First-principles data

Sc3PdPt2 (space group P-3m1, no. 164) | DFT-r2SCAN | interband ε2 (3 eV): 3.3 | interband ε2 (5 eV): 18
Th3BSe2 (space group C2/m, no. 12) | r2SCAN+rVV10 | interband ε2 (0.5 eV): 59 | interband ε2 (0.75 eV): 46 | interband ε2 (1 eV): 29 | interband ε2 (1.25 eV): 13 | interband ε2 (1.5 eV): 8.0 | interband ε2 (2 eV): 8.1
Zr6RhZn (space group R-3) | DFT-r2SCAN | interband ε2 (3 eV): 13 | interband ε2 (5 eV): 8.5
Sn6P2Se3S (space group C2/m) | r2SCAN+rVV10 | interband ε2 (3 eV): 17 | interband ε2 (5 eV): 4.8